Computed values

crystal & system & functional & remark & result \\
\hline
threefold-coordinated Si with back bonds to one Ge, one O and one Si near the interface of HfO$_2$/SiO$_2$ on Si-strained Si$_{0.5}$Ge$_{0.5}$(001) & 0.4 Å into the Si0.5Ge0.5 from interface 4, the lower (001) face of Si0.5Ge0.5 against SiO2 & HISS & one site in one model; one charge is only metastable; the same calculation in HSE06 failed its lab check on Si and SiC & transition level above valence band of Si0.5Ge0.5 (+1/0) -0.09 eV \\
interstitial H near the interface of Si$_{0.5}$Ge$_{0.5}$ strained to Si(001) & 6.8 Å into the Si from interface 1, bonded to 2 Si at charge +1, bonded to 1 Si at charge -1 & HISS & one site in one model; the same calculation in HSE06 missed its lab check & transition level above valence band of Si0.5Ge0.5 (+1/-1) 0.50 eV \\